Computed values

Au1 Cs1 Hg1 Se2 in Cmme; r²SCAN; Hill-averaged shear modulus GH 6.55 GPa; E_Hill 17.57 GPa; Poisson's ratio (Voigt–Reuss–Hill average) 0.342; longitudinal sound speed in the polycrystalline material 1.958 km s⁻¹; polycrystalline transverse sound velocity 0.960 km s⁻¹
CuAu-ordered InGaSb2; GGA-PBEsol; Hill-averaged shear modulus GH 24.39 GPa; E_Hill 62.32 GPa; elastic constant C11 82.56 GPa; elastic constant C12 21.41 GPa; elastic constant C13 35.56 GPa; elastic constant C33 70.18 GPa